Computed values

Formula; Symmetry; Case; Theory; Remark; Result
Nb2WMo; F-43m, No. 216; -; MGGAC; -; "density of states within about 0.2 eV of the Fermi energy 0.646 states/eV per atom; mean Fermi speed 7.349 10⁵ m/s"
Co2PtSi2; -; (100)-oriented film, about 13 Å thick (on the ordered crystal's own axes); PBEsol; -; density of states within about 0.2 eV of the Fermi energy 0.745 states/eV per atom
Ni3Si4; R-3m; (11-20) surface, 9.0 Å film; PBEsol; -; density of states within about 0.2 eV of the Fermi energy 0.358 states/eV per atom
Fe8Si; I4/mmm, No. 139; -; rMS-RPBEl; -; "density of states within about 0.2 eV of the Fermi energy 0.915 states/eV per atom; degree of spin polarisation around EF 12.13 %; maximum spin magnetic moment on a single atom 1.552 μB"
Co4PtNi8(100) slab; C2/m, No. 12; 3.9 Å film; r2SCAN; -; "density of states within about 0.2 eV of the Fermi energy 0.914 states/eV per atom; degree of spin polarisation around EF -70.99 %; maximum spin magnetic moment on a single atom 2.164 μB"
TaNb2(001) slab; I4/mmm, No. 139; 9.8 Å film; PBEsol; -; density of states within about 0.2 eV of the Fermi energy 1.048 states/eV per atom
PtAl4Si; R-3m, No. 166; -; HSE06; -; density of states within about 0.2 eV of the Fermi energy 0.256 states/eV per atom
TiNb5; Cmmm, No. 65; -; HSEsol; -; density of states within about 0.2 eV of the Fermi energy 1.172 states/eV per atom
IrNi5Zn4; P4/mmm, No. 123; -; PBEsol; -; density of states within about 0.2 eV of the Fermi energy 0.610 states/eV per atom
Ca2In3; Fdd2; (100) surface, 8.1 Å film; PBEsol; -; density of states within about 0.2 eV of the Fermi energy 0.619 states/eV per atom
Sc2HfGa(110) slab; P4/mmm, No. 123; 9.0 Å film; WC; -; density of states within about 0.2 eV of the Fermi energy 1.245 states/eV per atom
CoPtSi(110) slab; F-43m, No. 216; 9.6 Å film; PBEsol; -; density of states within about 0.2 eV of the Fermi energy 0.759 states/eV per atom
Nb6Mo(100) slab; C2/m, No. 12; 5.1 Å film; PBEsol; -; density of states within about 0.2 eV of the Fermi energy 1.270 states/eV per atom
ScRhSi3; Cmmm, No. 65; -; PBEsol; -; "density of states within about 0.2 eV of the Fermi energy 0.463 states/eV per atom; arithmetic mean of the Voigt and Reuss shear moduli 53.05 GPa; E_VRH 140.3 GPa; Poisson's ratio (Voigt–Reuss–Hill average) 0.323; speed of sound (longitudinal, polycrystalline) 6.532 km/s; S-wave velocity of the polycrystalline material 3.343 km/s"
NiAu4Zn3(110) slab; P4/mmm, No. 123; 11.1 Å film; HSE06; -; density of states within about 0.2 eV of the Fermi energy 0.260 states/eV per atom
CeIrGe3(100) slab; I4mm, No. 107; 4.4 Å film; PBEsol+SOC; -; "density of states within about 0.2 eV of the Fermi energy 1.590 states/eV per atom; maximum spin magnetic moment on a single atom 0.229 μB; highest atom-resolved orbital moment mL in absolute value 0.231 μB"
LaNiGe; P63/mmc; (11-20) surface, 8.2 Å film; PBEsol; -; density of states within about 0.2 eV of the Fermi energy 1.103 states/eV per atom
Nb2C(10-10) slab; P-3m1, No. 164; 8.1 Å film; LDA; -; density of states within about 0.2 eV of the Fermi energy 0.901 states/eV per atom
Nb2Mo3(110) slab; P4/mmm, No. 123; 9.0 Å film; MS1; -; density of states within about 0.2 eV of the Fermi energy 0.743 states/eV per atom
ZrFeRhGa(110) slab; F-43m, No. 216; 6.5 Å film; PBEsol; doubtful; "density of states within about 0.2 eV of the Fermi energy 0.991 states/eV per atom; degree of spin polarisation around EF -33.28 %; maximum spin magnetic moment on a single atom 1.847 μB"
Sr2Ni3; -; (110)-oriented film, about 9 Å thick, with La for the outermost Sr; PBEsol; -; density of states within about 0.2 eV of the Fermi energy 0.672 states/eV per atom
Co3Ga2Al2(0001) slab; R-3m, No. 166; 12.8 Å film; PBEsol; -; density of states within about 0.2 eV of the Fermi energy 0.743 states/eV per atom
khatyrkite (Al2Cu); -; (101)-oriented surface, 9.4 Å film; LDA; -; density of states within about 0.2 eV of the Fermi energy 0.408 states/eV per atom
BaNi2Ge; R-3m, No. 166; -; OFR2; -; "density of states within about 0.2 eV of the Fermi energy 0.757 states/eV per atom; mean Fermi speed 3.931 10⁵ m/s"
NbRhNi; Amm2; (010) surface, 3.6 Å film; HSE06; -; density of states within about 0.2 eV of the Fermi energy 0.458 states/eV per atom
LiPdH(110) slab; P4/mmm, No. 123; 9.7 Å film; HSE06; -; density of states within about 0.2 eV of the Fermi energy 0.107 states/eV per atom
BaZn2Al5(010) slab; Immm, No. 71; 11.0 Å film; HSE06; doubtful; density of states within about 0.2 eV of the Fermi energy 0.306 states/eV per atom
CaYS2(110) slab; P4/mmm, No. 123; 5.5 Å film; r2SCAN; -; density of states within about 0.2 eV of the Fermi energy 0.331 states/eV per atom
NiWP2; P63/mmc; (10-10) surface, 11.5 Å film; HSE06; -; density of states within about 0.2 eV of the Fermi energy 0.344 states/eV per atom
Sc4STe5; C2/m, No. 12; -; LDA; -; density of states within about 0.2 eV of the Fermi energy 0.239 states/eV per atom
SrIrGe3(100) slab; I4mm, No. 107; 6.7 Å film; r2SCAN+SOC; -; density of states within about 0.2 eV of the Fermi energy 0.524 states/eV per atom
BaZnBiSb(100) slab; I4/mmm, No. 139; 9.1 Å film; r2SCAN; -; density of states within about 0.2 eV of the Fermi energy 0.206 states/eV per atom